Task: estimate the r²SCAN result for the (0001) surface of RhIr3 (space group P63/mmc) (11.0-Å-thick slab).
Answer: specific surface energy 2.46 J/m^2